Calculated properties

Formula & Symmetry & Case & Functional & Remark & Result \\
\hline
Hg0.486Cd0.514Te & F-43m & random alloy & r2SCAN+rVV10 & - & mixing energy 3.8 meV/atom; interaction parameter 0.030 eV per shared site; density 6.77 g/cm³; volume above Vegard's law -0.1 % \\
Sr0.969Ni0.031O & Fm-3m & random alloy & r²SCAN & - & mixing energy 22.3 meV/atom; interaction parameter 1.474 eV per shared site; net spin moment 0.03 μB/atom; density 4.99 g/cm³; volume above Vegard's law 1.3 % \\
ZnSi0.875Ge0.125N2 & Pna21 & random alloy & r²SCAN & - & mixing energy 3.1 meV/atom; interaction parameter 0.115 eV per shared site; density 5.07 g/cm³; volume above Vegard's law 0.0 % \\
(Lu₀.₆₅In₀.₃₅)₂Si₂O₇ & C2/m & random-alloy phase & r²SCAN & - & mixing energy 3.5 meV/atom; interaction parameter 0.085 eV per shared site; density 5.82 g/cm³; volume above Vegard's law 0.0 % \\
Mo₃S₂Se₂ & R3̄ & random-alloy phase & r²SCAN & - & mixing energy 4.4 meV/atom; interaction parameter 0.031 eV per shared site; density 5.84 g/cm³; volume above Vegard's law 0.1 % \\
Sr₂.₂₃₈Ca₀.₇₆₂SnO & Pm3̄m & random-alloy phase & r2SCAN+rVV10 & - & mixing energy 14.6 meV/atom; interaction parameter 0.129 eV per shared site; density 4.67 g/cm³; volume above Vegard's law 0.4 % \\
Ti₂GaC₀.₇₅N₀.₂₅ & P6₃/mmc & random-alloy phase & r²SCAN & - & mixing energy -12.0 meV/atom; interaction parameter -0.257 eV per shared site; density 5.50 g/cm³; volume above Vegard's law 0.0 % \\
Sr₀.₅Ba₁.₅Ti₆O₁₃ & C2/m & random-alloy phase & r2SCAN+U & - & mixing energy 0.7 meV/atom; interaction parameter 0.037 eV per shared site; net spin moment 0.00 μB/atom; density 4.63 g/cm³; volume above Vegard's law 0.0 % \\
Cu₂HgSnTe₀.₄S₃.₆ & I4̄2m & random-alloy phase & r2SCAN+rVV10 & - & mixing energy 12.7 meV/atom; interaction parameter 0.281 eV per shared site; density 5.84 g/cm³; volume above Vegard's law -0.1 % \\
Ba₂LaRu₀.₇₅Bi₀.₂₅O₆ & P1̄ & random-alloy phase & r²SCAN & - & mixing energy 4.4 meV/atom; interaction parameter 0.232 eV per shared site; density 6.62 g/cm³; volume above Vegard's law -0.1 % \\
Ru₀.₇₅Co₀.₂₅ & P6₃/mmc & random-alloy phase & r²SCAN & - & mixing energy 110.8 meV/atom; interaction parameter 0.591 eV per shared site; net spin moment 0.38 μB/atom; density 11.67 g/cm³; volume above Vegard's law 1.2 % \\
GaSbP (P content 62.2%) & F4̄3m & random-alloy phase & r2SCAN+rVV10 & - & mixing energy 54.2 meV/atom; interaction parameter 0.461 eV per shared site; density 4.89 g/cm³; volume above Vegard's law -0.3 % \\
Ba2Y0.5Tm0.5RuO6 & Fm-3m & random alloy & r²SCAN & - & mixing energy 0.3 meV/atom; interaction parameter 0.011 eV per shared site; net spin moment without 4f moments 0.00 μB/atom; density 6.93 g/cm³; volume above Vegard's law -0.1 % \\
In1.5Gd0.5O3 & Ia-3 & random alloy & r²SCAN & - & mixing energy 31.6 meV/atom; interaction parameter 0.421 eV per shared site; net spin moment 0.00 μB/atom; density 7.21 g/cm³; volume above Vegard's law 0.2 % \\
SrSi₀.₁₂₅Ge₀.₈₇₅O₃ & C2/c & random-alloy phase & r²SCAN & - & mixing energy 1.3 meV/atom; interaction parameter 0.061 eV per shared site; density 4.25 g/cm³; volume above Vegard's law 0.0 % \\
Pd₀.₅Pt₀.₅Si & Pnma & random-alloy phase & r²SCAN & - & mixing energy -10.6 meV/atom; interaction parameter -0.084 eV per shared site; density 9.95 g/cm³; volume above Vegard's law 0.0 % \\
HfZrC (Hf content 73.3%) & Fm3̄m & random-alloy phase & r²SCAN & - & mixing energy 2.5 meV/atom; interaction parameter 0.026 eV per shared site; density 10.98 g/cm³; volume above Vegard's law 0.0 % \\
Cr₃Ge₀.₂₅Ir₀.₇₅ & Pm3̄n & random-alloy phase & r²SCAN & - & mixing energy -13.7 meV/atom; interaction parameter -0.293 eV per shared site; net spin moment 0.00 μB/atom; density 9.94 g/cm³; volume above Vegard's law 2.1 % \\
Ru0.25Ag0.75 & P63/mmc & random alloy & r²SCAN & - & mixing energy 348.6 meV/atom; interaction parameter 1.859 eV per shared site; density 10.7 g/cm³; volume above Vegard's law 1.2 % \\
Nb₀.₅Cr₀.₅ & Im3̄m & random-alloy phase & r²SCAN & - & mixing energy 194.1 meV/atom; interaction parameter 0.777 eV per shared site; density 7.70 g/cm³; volume above Vegard's law 1.7 % \\
Ni1.5Ag1.5Pt & Pm-3m & random alloy & r²SCAN & - & mixing energy 154.6 meV/atom; interaction parameter 0.825 eV per shared site; net spin moment 0.38 μB/atom; density 12.79 g/cm³; volume above Vegard's law 2.2 % \\
Bi₂O₂Te₀.₁₂₅Se₀.₈₇₅ & I4/mmm & random-alloy phase & r²SCAN & - & mixing energy 3.1 meV/atom; interaction parameter 0.142 eV per shared site; density 9.43 g/cm³; volume above Vegard's law 0.1 % \\
(Co₀.₂₅Ir₀.₇₅)₂Al₉ & P2₁/c & random-alloy phase & r²SCAN & - & mixing energy 3.7 meV/atom; interaction parameter 0.110 eV per shared site; density 5.37 g/cm³; volume above Vegard's law 0.1 % \\
IrAs₁.₅P₁.₅ & Im3̄ & random-alloy phase & r²SCAN & - & mixing energy 32.2 meV/atom; interaction parameter 0.171 eV per shared site; density 8.21 g/cm³; volume above Vegard's law 0.1 % \\
ZnGeAsP & I4̄2d & random-alloy phase & r²SCAN & - & mixing energy 5.8 meV/atom; interaction parameter 0.047 eV per shared site; density 4.78 g/cm³; volume above Vegard's law -0.1 % \\
TaNbN (Ta content 73.3%) & P6̄m2 & random-alloy phase & r²SCAN & - & mixing energy -2.2 meV/atom; interaction parameter -0.023 eV per shared site; density 13.19 g/cm³; volume above Vegard's law 0.0 % \\
MgTeSe (Se content 24.4%) & F4̄3m & random-alloy phase & r2SCAN+rVV10 & - & mixing energy 10.8 meV/atom; interaction parameter 0.117 eV per shared site; density 3.70 g/cm³; volume above Vegard's law -0.2 % \\
BaSrSiO₄ & Pnma & random-alloy phase & r²SCAN & The cell didn't keep the structure that is given, since the atoms of one kind of site moved 0.28 Å together, so its values are those of a distorted form & mixing energy 12.6 meV/atom; interaction parameter 0.176 eV per shared site; density 5.00 g/cm³; volume above Vegard's law 0.9 % \\
Lu0.25Tb0.75VO4 & I41/amd & random alloy & r²SCAN & - & mixing energy 1.1 meV/atom; interaction parameter 0.035 eV per shared site; density 5.80 g/cm³; volume above Vegard's law 0.0 % \\
Ca₀.₇₅Ba₀.₂₅F₂ & Pnma & random-alloy phase & r²SCAN & - & mixing energy 33.9 meV/atom; interaction parameter 0.542 eV per shared site; density 4.10 g/cm³; volume above Vegard's law 2.1 % \\
Ga1.875As0.125O3 & C2/m & random alloy & r²SCAN & - & mixing energy 27.9 meV/atom; interaction parameter 1.191 eV per shared site; density 5.83 g/cm³; volume above Vegard's law -1.2 % \\
(In₀.₈₉₆La₀.₁₀₄)₂O₃ & Ia3̄ & random-alloy phase & r²SCAN & - & mixing energy 33.4 meV/atom; interaction parameter 0.894 eV per shared site; density 6.91 g/cm³; volume above Vegard's law 0.0 % \\